First-principles data

[r2SCAN] orthorhombic Dy3Co2Ga9 in Immm, orthorhombic: shear modulus = 70 GPa, Young's modulus = 171 GPa
[r2SCAN+U] tetragonal GaCrSbO6 in P4_2nm, tetragonal: shear modulus = 98 GPa, Young's modulus = 257 GPa